Computed values

[Boltzmann equation in the hybrid HSE06, with Ge's mass set to 260] pyrochlore Y2Ge2O7 (Fd-3m), temperature: 300, grain: 20, mass of: Ge, mass: 260.0: average lattice thermal conductivity at 300 K from the Boltzmann transport equation (HSE06, mass of one element changed) = 6.97 W/m-K, maximum directional κ_lat at T = 300 K from the phonon BTE with HSE06 force constants and an artificial mass for one element = 6.97 W/m-K, lattice thermal conductivity along the least conductive direction at 300 K (BTE, HSE06, atomic mass of one element changed) = 6.97 W/m-K, lattice thermal conductivity anisotropy ratio κ_max/κ_min at 300 K (BTE, HSE06, one element's mass changed) = 1.00, isotopically pure κ_lat at 300 K (orientational average, phonon BTE, HSE06, mass substitution on one element) = 7.10 W/m-K, average fractional linewidth Γ/ω at T = 300 K from the HSE06 phonon BTE with a fictitious mass for one atomic species = 2.18 %
[r2SCAN meta-GGA] Ta6Mg3O11 (P-3m1): clamped-ion permittivity ε_∞ computed with the r2SCAN functional = 6.29
[r2SCAN with independent particles and HSE06's gap, at 589 nm] hexagonal Li2O2 (P63/mmc), gap: HSE06, wavelength: 589, thickness: 500: index of refraction at λ = 589 nm (if hν is below the direct bandgap) = 1.66, Δn at 589 nm (for hν < direct E_g) = 0.338
[r2SCAN+rVV10] orthorhombic magnesium tin nitride, (001) surface plane (remark: may be polar): specific surface energy = 2.38 J m-2
[DFT (PBEsol)] Tb2Co3Ge5 (Ibam): average volume per atom = 15.7 Å³/atom
[G0W0@r2SCAN] Ti4La4BaO15 (P3c1): G₀W₀ conduction-band complexity factor = 2.3, smallest principal electron effective mass (G₀W₀) = 2.06 m_0, assured Fermi surface complexity factor for electrons from G0W0 = 2.3, assured conduction-band density of states effective mass in the G0W0 approximation = 5.37 m_0
[Boltzmann equation in r2SCAN+rVV10] ZnCd2Se2S (Cmc21): coherence fraction κ_C/(κ_P + κ_C) at 300 K from r2SCAN BTE calculations = 2.00 %, ratio of maximum to minimum directional lattice thermal conductivity at 300 K from the Boltzmann transport equation with the r2SCAN functional = 1.12, smallest principal value of the lattice thermal conductivity tensor at 300 K from the Boltzmann transport equation with r²SCAN = 4.63 W/m-K, r2SCAN BTE mode-averaged phonon linewidth normalized by frequency at 300 K = 2.12 %, lattice thermal conductivity (κ_xx + κ_yy + κ_zz)/3 at 300 K (r2SCAN, BTE) = 4.94 W/m-K
[r2SCAN+rVV10] Pm2Se5 (Cmcm): density ρ = 6.73 g/cm3, E_compound − E_competing phases = 31 meV atom⁻¹, electronic density of states at the Fermi level N(E_F) = 0.15 per eV per atom
[HSEsol, of the electrons alone, at long wavelengths] Ba2OTe (P4/nmm): optical anisotropy Δn = 0.074, index of refraction = 2.194
[r2SCAN meta-GGA] La2IrCu (P21/m): formation energy from the elements = -0.54 eV/atom
[r2SCAN meta-GGA] 4H-carborundum: net magnetic moment μ = 0.00 μB/atom
[r2SCAN meta-GGA] Ge3P4 (P-43m), (311) surface (remark: may be polar): specific surface energy = 0.73 J m-2
[r2SCAN meta-GGA] ScAlO3 (P63cm), temperature: 900, carriers: electrons, doping: 19: ratio of the maximum n-type power factor along the best axis to the worst-axis power factor at the same carrier concentration (AMSET, 900 K) = 1.4, maximum n-type thermoelectric figure of merit at 900 K for an assumed κ_L = 0.16, CBM deformation potential E_def = 1.8 eV, clamped-ion permittivity ε_∞ used for AMSET transport calculations = 3.8, low-frequency dielectric constant used as input to AMSET = 13.0, effective energy of the polar optical phonons = 86 meV
[OFR2] Pb3Pa (Pm-3m): formation energy from the elements = -0.07 eV/atom
[phonons alone in r2SCAN, at 300 K] Mo3B4 (Immm): electron mean free path λ at 300 K (r2SCAN, with any SOC correction) = 3.8 nm, resistivity due to phonon scattering at 300 K, calculated with the r2SCAN functional and any correction for spin-orbit interaction = 23.66 μΩ cm
[HSE06 hybrid DFT] orthorhombic scandium(III) molybdate: high-frequency dielectric constant ε_∞ = 2.95, min ω_opt(Γ) = 43 1/cm, highest zone-centre vibrational frequency including the LO shift = 1034 1/cm